Calculated properties

With rev-vdW-DF2, we obtain for Fe₆SiC₂F₆ (P3̄1m) (remark: doubtful) a cell volume per atom of 11.0 Å³/atom.
With OFR2, we obtain for W2Ru5Pt (Amm2) a cell volume per atom of 14.1 Å³/atom.